| Crystal | Symmetry | System | Theory | Calculated band gap [eV] |
|---|---|---|---|---|
| Sr₂SbAs₅ | Cm, No. 8 | - | HISS | 1.04 |
| CsH₂N | Cm, No. 8 | (100) biaxial strain, ε = +2% | DD-PBE0 | 4.92 |
| intermetallic HfMnAu₄ | P4/mmm, No. 123 | at 4 GPa | HSE12s | 0.00 |
| Si₂CN₄ | Aea2, No. 41 | sheared by +0.75% between the [001] and [100] axes | TASK | 5.74 |
| Mg₄HfSiO₈ | F4̄3m, No. 216 | - | HSE | 6.11 |
| Mg₅S₂Te₃ | I4̄m2, No. 119 | - | HSE | 3.12 |
| LuTaP2 | P63/mmc | - | HISS | 0.00 |
| intermetallic TaW₃Mo₄ | Pmmm, No. 47 | - | GGA-PBEsol | 0.00 |